First-principles data

Task: estimate the scalar-relativistic CCSD(T) result for an isolated Be⁰–Ga⁰ atom pair (lowest electronic state found, classical scattering, repulsive part of the potential, vs. center-of-mass energy) (remark: not checked against measurements).
Answer: σm at 100 eV 1.87 Å², σm at 300 eV 0.982 Å², σm at 1000 eV 0.410 Å² and σm at 3000 eV 0.160 Å²

Q: What does HSE06 on r²SCAN geometries give for a Ga atom (with a share of the trapped electrons; neighbours O at 1.81, 1.86 and 1.92 Å; nearest metal In at 2.59 Å; 2.5 Å from the defect) at interstitial H (charge -1; as a hydroxyl; nearest metals Zn at 2.4 Å, Zn at 2.5 Å, Ga at 2.5 Å, Ga at 2.5 Å and In at 2.8 Å) in a-InGaZnO4 (remark: such values missed their lab check; a learned potential made the glass; metals trap two of the electrons, and in HSE06 such forms are almost never as stable as charge +1; the sign means little, as η is near 1)?
A: The quadrupole interaction constant C_Q of the ⁷¹Ga nucleus is 23.3 MHz and the asymmetry parameter η of the electric field gradient tensor is 0.92.

Q: What does PBE0-D3(BJ)/SMD//B3LYP-D4 with no outer waters and a literature proton hydration energy give for the aqueous half-reaction [Co(OH)4(H2O)2]⁻ + e⁻ ⇌ [Co(OH)4]²⁻ + 2 H2O (remark: the same calculation in ωB97M-V/SMD missed its lab check; the method's mean absolute error on like measurements is 0.38 V)?
A: The standard reduction potential E° versus the standard hydrogen electrode is 0.87 V.

Q: What does r²SCAN with spin–orbit coupling give for B2 LuIr (Pm-3m) (r2SCAN structure)?
A: The ρ₀λ figure of merit in the constant-mean-free-path approximation is 28.8 ×10⁻¹⁶ Ω m².

Task: estimate the PBE0-D3(BJ)//ωB97X-D3(BJ) result for the gas-phase dissociative ionization e⁻ + Ti(NMe2) → Ti⁺ + NMe2 + 2 e⁻ (remark: not checked against measurements; a ground state's spin is unsure).
Answer: thermochemical threshold at 0 K 9.52 eV

Task: estimate the scalar-relativistic r²SCAN result for an isolated P⁰–Co⁰ atom pair (lowest electronic state found, positive when Co carries the partial positive charge).
Answer: dipole moment with the atoms 1.1 Å apart -0.40 D, dipole moment with the atoms 1.2 Å apart 0.30 D, dipole moment with the atoms 1.3 Å apart 0.10 D, dipole moment with the atoms 1.4 Å apart 0.55 D, dipole moment with the atoms 1.5 Å apart 0.92 D and dipole moment with the atoms 1.6 Å apart 1.69 D

Task: estimate the ωB97M-V//r²SCAN+rVV10 result for the reaction Hf* + 4 Cl* + NH3(g) → Hf vacancy + HfCl4(NH3)(g) at a top Hf atom (originally bonded to 4 O and 3 Cl) on Cl-terminated m-HfO2(-111) (9.2 Cl nm⁻²) (simulation cell with a 1.31 nm² cross-section parallel to the surface) (remark: not checked against measurements; includes the strain of a crowded layer; may include a rearrangement of the surface).
Answer: total reaction energy per atom removed 0.69 eV

Q: What does scalar-relativistic PBE0 give for an isolated Sn⁰–Hg⁰ atom pair (lowest electronic state found, relative to the separated-atom limit) (remark: not checked against measurements)?
A: The potential energy of interaction with the atoms 0.4 Å apart is 8674.4 eV, the potential energy of interaction with the atoms 0.45 Å apart is 6058.5 eV, the potential energy of interaction with the atoms 0.5 Å apart is 4382.6 eV, the potential energy of interaction with the atoms 0.6 Å apart is 2461.9 eV, the potential energy of interaction with the atoms 0.7 Å apart is 1425.6 eV and the potential energy of interaction with the atoms 0.8 Å apart is 849.3 eV.

Q: What does ωB97M(2)//PBE0-D3(BJ) give for the gas-phase reaction SnCl3(OPh) → SnCl3 + OPh (remark: not checked against measurements)?
A: The reaction enthalpy for bond cleavage at 298 K is 242.5 kJ/mol.

Q: What does ωB97M-V//ωB97X-D3(BJ) give for the gas-phase ion-pair formation e⁻ + ZrCl4(NMe3) → ZrCl4⁻ + NMe3⁺ + e⁻ (remark: not checked against measurements)?
A: The thermochemical threshold at 0 K is 7.09 eV.

Task: estimate the DFT (r2SCAN) result for a Ga atom (neighbours O at 1.83, 1.86 and 1.92 Å; nearest metal Zn at 2.84 Å; 1.91 Å from the defect) with the most spin in its sphere at an O vacancy holding one H (charge 0; as H on metal; the missing O was bonded to 2 Ga and 1 Zn; nearest metals Zn at 1.8 Å, Ga at 1.9 Å, Ga at 2.1 Å, Zn at 3.4 Å and Ga at 3.5 Å) in amorphous oxide of Ga and Zn in the atomic ratio 1:1 (remark: a learned potential made the glass; this form is never the stable one in HSE06).
Answer: s-orbital spin population in the atom's PAW sphere 0.133 electrons, atomic p spin population (PAW sphere) 0.125 electrons and local d spin magnetization in the PAW sphere 0.002 electrons

Task: estimate the r²SCAN on HSE06 geometries result for interstitial H next to interstitial H in h-BN (P63/mmc) (at the measured lattice, charge -1, spin 1/2, about C2h symmetry, nucleus: B with 1 H at 1.41 Å and 3 N at 1.49 to 1.50 Å, 1.41 Å from the atom with the most spin, mean of 2 alike) (remark: this charge is never the stable one; in a test radical the isotropic part was over 25% off the all-electron value).
Answer: ¹¹B isotropic HFCC 65.3 MHz and ¹¹B anisotropic hyperfine constant b (A∥ = a + 2b) 17.3 MHz